DFT results

We ran r²SCAN on the complex formed by a Ge atom occupying an Al lattice site and an Y atom occupying an Al lattice site in aluminum nitride (net charge +1 e) (remark: such values missed their lab check, which had only other elements) and found that its initial-state Al 2p ΔBE referenced to the defect-free host (1 atom, distance to defect center 3.5 Å, algebraic minimum over 2 nonequivalent sites at that distance) is 0.35 eV, its Al 2p BE(defective) − BE(pristine), initial state only, single atom, higher-valued of 2 kinds of site at 3.5 Å from the defect centre is 0.59 eV, its Al 2p BE(defective) − BE(pristine), initial state only, 3-atom mean for the lower-valued of 2 kinds of site at 4.1 Å from the defect centre is 0.54 eV, its Al 2p BE(defective) − BE(pristine), initial state only, single atom, higher-valued of 2 kinds of site at 4.1 Å from the defect centre is 0.59 eV, its initial-state chemical shift of the aluminum 2p binding energy for one atom 4.2 Å from the centre of the defect, referenced to the perfect lattice is 0.29 eV and its initial-state chemical shift of the aluminum 2p binding energy for one atom 4.7 Å from the centre of the defect, referenced to the perfect lattice is 0.32 eV.